| Compound | Symmetry | System | Functional | Remark | Result |
|---|---|---|---|---|---|
| Ti2PS2 | C2/m, no. 12 | - | PBEsol+DMFT | - | largest long-lived d-shell local moment in the paramagnetic state 0.089 μ_B; maximum short-time (τ = 0) d-shell moment 1.532 μ_B; mass enhancement m*/m 1.129 |
| Sc2InAl3N6 | P-3m1 | - | SCAN0 | - | calculated E_g^dir 4.280 eV |
| RuNbP | F-43m, no. 216 | - | r2SCAN | - | lowest zone-center optical phonon frequency (negative if imaginary) 245.2 1/cm; mean clamped-ion dielectric constant 19.35; directionally averaged lattice thermal conductivity κ_L at 300 K 34.48 W/m·K; κ_l,avg (300 K, no isotope scattering) 36.57 W/m·K; directionally averaged long-wavelength refractive index 4.399; birefringence (n_e − n_o) 0.000 |
| NaCsS | P-6m2, no. 187 | - | WC | - | electron effective mass 0.29 m0 |
| Zr3S5Te | P31m, no. 157 | - | rVV10 | - | elastic stiffness constant C33 34.56 GPa; elastic stiffness constant C44 8.37 GPa; frequency of the highest optical mode at Γ in the computed cell 299.7 1/cm; Poisson's ratio (Hill) 0.237 |
| AlMnMo | I4mm, no. 107 | - | HISS | without LO-TO splitting | highest-frequency Γ mode without LO–TO splitting 392 1/cm |
| Zn3CdTe4 | R3m, no. 160 | - | HSE06 | - | calculated band gap 1.8 eV |
| TaZrSi | I4/mmm, no. 139 | - | optB88-vdW | - | calculated band gap 0.0 eV |
| Sn3Fe2Mn | Cmmm, no. 65 | - | AM05 | - | DOS within ~0.4 eV of E_F 0.776 states/eV per atom; spin polarisation near the Fermi level -20.48 %; largest local magnetic moment (spin contribution) 2.588 μ_B |
| CuGeNO | Pmc21, no. 26 | - | mBEEF | - | electron effective mass 0.49 m0 |
| RbCdP | P63/mmc | - | vdW-DF | - | heat of formation -0.5 eV atom⁻¹ |
| TiNbAs | P4/nmm | - | PET-OMAD-S (machine-learned potential) | without LO-TO splitting | highest-frequency Γ mode without LO–TO splitting 293 1/cm |
| AuAgSr2AsPO8 | Amm2, no. 38 | - | r2SCAN0+SOC | - | calculated band gap 3.5 eV |
| Bi4Sc7Zr | I-42m, no. 121 | - | PET-OMat-S (machine-learned potential) | - | mean atomic volume 25 Å3/atom |
| Mg3HgSTe3 | P3m1, no. 156 | - | MS-B86bl | - | directionally averaged hole effective mass (harmonic mean) 0.213 m0 |
| Ti3S3Se2Te | R3, no. 146 | +3.6% strain applied along the [0001] axis | r2SCAN+D3(BJ) | - | lattice constant a 6.054 Å; lattice parameter c 18.88 Å; density 4.367 g/cc; mean nearest-neighbour (NN) spacing 2.476 Å; shortest bond length from Ti to its first coordination sphere 2.395 Å; distance from titanium to the furthest atom in its first coordination sphere 2.778 Å |
| NiLaSi | I41md, no. 109 | - | HSE06 | - | lowest zone-center optical phonon frequency (negative if imaginary) 63.03 1/cm |
| In2Al2NP3 | Pmm2 | +3% uniaxial strain along [010] | HSE06 | - | mean atomic volume 20 Å3/atom |
| MgCdZn2S4 | I-42m | -0.75% uniaxial strain along [110] | rMS-RPBEl | - | mean atomic volume 22 Å3/atom |
| HgCs2GeSe4 | I-42m, no. 121 | - | PBEsol | - | static dielectric constant 10 |
| ScInAl2N4 | P2/m | - | MACE-MPA-0 (machine-learned potential) | - | lowest zone-center optical phonon frequency (negative if imaginary) 127.8 1/cm |
| Hg3CdSeS2Te | Cm, no. 8 | - | Stillinger-Weber (force field) | - | compression modulus 56 GPa |
| alpha-Al4SiC4 | - | +1.5% strain applied along the [11-20] axis | r2SCAN | - | lowest zone-center optical phonon frequency (negative if imaginary) 84.70 1/cm; mean clamped-ion dielectric constant 7.169; directionally averaged long-wavelength refractive index 2.678 |
| Al5B2P2N5 | R3m, no. 160 | - | r2SCAN | - | density 3.095 g/cc; mean nearest-neighbour (NN) spacing 1.843 Å; lattice constant a 3.098 Å; lattice parameter c 55.85 Å; N-site bond distance averaged over the first neighbor shell 1.849 Å |
| SnCaS2 | P4/mmm, no. 123 | - | r2SCAN | - | lowest zone-center optical phonon frequency (negative if imaginary) -65.15 1/cm |
| Rh5Mg | R32, no. 155 | - | PBEsol | without LO-TO splitting | highest-frequency Γ mode without LO–TO splitting 335 1/cm |
| ZnMgTe2 | P-4m2, no. 115 | +1.2% strain applied along the [001] axis | PBEsol | - | mean atomic volume 31 Å3/atom |
| ZnCu2SiS2Te2 | C2, no. 5 | biaxial ε_∥ = -1.5%, (001) plane | r2SCAN+D4+SOC | - | strain-induced change in total energy 3.419 meV per atom; average of the two in-plane principal stresses (tension taken as positive) -1.712 GPa |
| Al2CuCo | Imm2, no. 44 | - | PET-OMat-S (machine-learned potential) | - | lowest zone-center optical phonon frequency (negative if imaginary) 162.9 1/cm |
| Co4S3OCl4 | P3m1, no. 156 | - | HSE06 | doubtful: it includes the strain energy of another functional's geometry | heat of formation -0.7 eV atom⁻¹ |
| AlGaN2 | P4/mmm, no. 123 | biaxial ε_∥ = -1%, (100) plane | HSE06+BSE | - | refractive index at λ = 589 nm from the Bethe–Salpeter equation 2.503 |
| ZrTi4N4 | I4/m, no. 87 | in the Hf4ZrN4 lattice | PBEsol+DMFT | - | calculated band gap 0.0 eV |